1. C28H26O4N8S14 (P-1), (001) surface: r2SCAN+rVV10 ionisation energy 6.22 eV
2. Mg$_4$SnB$_2$ (Amm2): DFT-r2SCAN formation energy per atom -0.13 eV/atom
3. K2LiSb3O9 (Pnn2): DFT-HSE06 computed energy band gap 4.14 eV
4. manganese ferrite (MnFe$_2$O$_4$) (R$\bar{3}$): r2SCAN+U, by a search for non-collinear orders total magnetic moment allowing for noncollinear order 2.42 μB per formula unit
5. SrAl$_3$Ge$_2$ (P4/nmm): DFT-r2SCAN ρ$_{calc}$ 4.06 g cm⁻³, energy relative to competing phases 87 meV per atom, atomisation energy per atom 3.71 eV/atom, DOS at E$_F$ 0.22 per eV per atom
6. Ti4MnN2 (Cmcm), double counting: fixed, bands: r2scan, kelvin: 600: r2SCAN+DMFT at 600 K with a fixed double counting, paramagnetic gap in the paramagnetic DMFT spectral function 0.0 eV, DMFT mass renormalization 1.22, electronic specific heat coefficient γ per formula unit from dynamical mean-field theory 6.6 mJ/(mol K²), largest long-lived local moment along one axis in paramagnetic DMFT 0.28 μ_B, largest equal-time local moment along one axis in DMFT 1.95 μ_B
7. cubic LAO (Pm$\bar{3}$m): DFT-r2SCAN computed energy band gap 4.02 eV [observed: LaAlO3 (perovskite): band gap 5.6 eV (d-state bandgap)]
8. Na$_2$CdOF$_2$ (I4/mmm): DD-RSH-CAM with spin-orbit coupling computed energy band gap 4.08 eV
9. NdPd2Sn (#62), nonmagnetic calculation: r2SCAN+rVV10 formation energy per atom -0.88 eV/atom
10. CoAlO$_3$ (R3c): r2SCAN+U K$_0$ 263 GPa
11. CaMnAl$_2$O$_6$ (P2$_1$/c): r2SCAN+U (remark: the magnetic order is undecided) site magnetic moment (max.) 2.67 μ_B, magnetic polarization J 0.36 T, energy gain of the FM state over the most stable alternative spin configuration 0.0 meV per magnetic atom
12. La$_2$V$_5$Sb$_3$ (R3m): r2SCAN+rVV10 volume 22.2 Å^3/atom
13. La$_2$VTe$_5$ (P1): r2SCAN+rVV10 volume 29.9 Å^3/atom
14. CaYPTe (R3m): r2SCAN+rVV10 volume 27.1 Å^3/atom
15. Zn$_5$CoMo$_{12}$Si$_3$O$_{48}$ (I$\bar{4}$): r2SCAN+U (remark: the magnetic order is undecided) site magnetic moment (max.) 2.51 μ_B, magnetic polarization J 0.01 T, energy gain of the FM state over the most stable alternative spin configuration 0.0 meV per magnetic atom
16. MgSn2Sb2 (P-3m1), no spin: r2SCAN+rVV10 formation energy per atom -0.08 eV/atom